First-principles data

monoclinic Br4 K2 Rb1 Tl1 [P2/m, monoclinic] (on the lattice of RbK2TlCl4) was studied in DFT (r2SCAN), where its avg. NN distance rNN equals 3.172 Å and its average of the 6 shortest interatomic distances from the Br site equals 3.204 Å.
rhombohedral Al1 Lu1 O6 Y2 [R3̄, rhombohedral] (on the lattice of La2LuAlO6) was studied in DFT (r2SCAN), where its avg. NN distance rNN equals 2.049 Å and its average of the 3 shortest interatomic distances from the Y site equals 2.266 Å.
Within DFT (r2SCAN), hexagonal Nb3 Ta4 [P6/mmm, hexagonal] (-3.6% biaxial strain in the (0001) plane, other dimensions held) is found to have an avg. NN distance rNN of 2.630 Å, a shortest Nb–neighbor distance in the first coordination shell of 2.512 Å and a longest Nb–neighbour distance in the first coordination sphere of 2.512 Å.
Within hybrid DFT (HSE06), monoclinic yttrium(III) selenide [C2/m, monoclinic] (+3% biaxial strain in the (001) plane, other dimensions held) is found to have an avg. NN distance rNN of 2.859 Å, a shortest Y–neighbor distance in the first coordination shell of 2.851 Å and a longest Y–neighbour distance in the first coordination sphere of 3.013 Å.
Within DFT (r2SCAN), Sc2NbZn [P4/mmm] (on the lattice of Sc2ZrZn) is found to have an avg. NN distance rNN of 3.016 Å and an average of the 12 shortest interatomic distances from the Nb site of 3.170 Å.
MgMn3SeTe3 [C2] (on the lattice of MgMn3STe3) was studied in DFT (PBEsol), where its avg. NN distance rNN equals 2.539 Å and its average of the 4 shortest interatomic distances from the Se site equals 2.445 Å.
Within DFT (r2SCAN), tetragonal ordered RuRh₂In₂.₅Ga₀.₅ [I4mm, tetragonal] (+3% uniaxial strain along [110], other dimensions held) is found to have an avg. NN distance rNN of 2.743 Å, a shortest Ga–neighbor distance in the first coordination shell of 2.670 Å and a longest Ga–neighbour distance in the first coordination sphere of 3.273 Å.
TiVC2 [P3m1] (on the lattice of TiSiC2) was studied in DFT (PBEsol), where its avg. NN distance rNN equals 1.916 Å and its average of the 4 shortest interatomic distances from the V site equals 1.918 Å.